Computed values

- TbHoO2Br2 in P4mm: r2SCAN+rVV10 shifted to the HSE06 gap n_o(589 nm) 2.06, refractive index for 589 nm light polarised parallel to the c-axis 1.96
- Rh2HfSc in P4/mmm: r²SCAN interband imaginary permittivity ε″ at 3 eV 7.9, interband imaginary permittivity ε″ at 5 eV 13
- ReK3ClF6 in P4/mbm: r2SCAN shifted to the HSE06 gap n_o(589 nm) 1.52, refractive index for 589 nm light polarised parallel to the c-axis 1.53
- Cu2MgSi in Cmcm: r²SCAN 400–700 nm absorption cross section per volume of a sphere in water in the small-particle limit 20 μm²/μm³, 700–1350 nm absorption cross section per volume of a sphere in water in the small-particle limit 5.4 μm²/μm³
- VPaO4 in Cmmm: r²SCAN formation energy -3.24 eV per atom
- ordered W0.5Mo0.5Te1.5Se0.5 in P-6m2: r²SCAN r²SCAN energy gap without spin-orbit interaction 0.40 eV
- Ga6Rh7Zr4 in Im-3m: r²SCAN rigidity modulus 73.5 GPa, Young's modulus (Y) 193 GPa, Poisson's ratio 0.31, ρ_calc 9.19 g/cm3, bulk modulus 174 GPa, A^U 0.19
- cubic double perovskite BiKRb2F6: r2SCAN shifted to the HSE06 gap + SOC direct absorption edge (α = 10 μm⁻¹) 5.40 eV, α_dir(589 nm) 0.00 per μm, theoretical maximum power conversion efficiency of a 0.5 μm thick solar cell from direct absorption 0.0 %
- K3TcO3 in Cmcm: r2SCAN shifted to the HSE06 gap RI at 589 nm (along a) 1.86, RI at 589 nm (along b) 1.84, refractive index for 589 nm light polarised parallel to the c-axis 1.96
- UCe2Ca3N6 in C2/m: r²SCAN modulus of the Ce atomic spin moment with SO coupling 0.45 μ_B, modulus of the U atomic spin moment with SO coupling 0.80 μ_B
- TaCrMg2N4 in P2/m: r²SCAN electron m* (∥ b) 0.26 m0, [101]-direction electron mass 0.48 m0, electron effective mass along a direction 2° from [10−1] 9.6 m0
- RhSn in P63/mmc: r²SCAN formation energy -0.48 eV per atom
- Sr3Te2Se in Immm: r2SCAN+rVV10 distance between the nearest strontium and selenium atoms 3.16 Å, distance between the nearest strontium and tellurium atoms 3.28 Å
- Tl3Mn2ZrSe6 in C2/m: r2SCAN+rVV10 Se 4p orbital occupancy per atom 4.7, selenium 4p band centre (filled states only, Fermi level at zero) -2.81 eV
- C19H10ClNO4 in Cc: r2SCAN+rVV10 convex hull distance ΔE_hull 286 meV per atom, cohesive energy 5.52 eV per atom, ρ_calc 1.66 g/cm3
- SrGe3 in I4/mmm: r²SCAN minimum Ge–Ge interatomic distance 2.51 Å, distance between the nearest strontium and germanium atoms 3.28 Å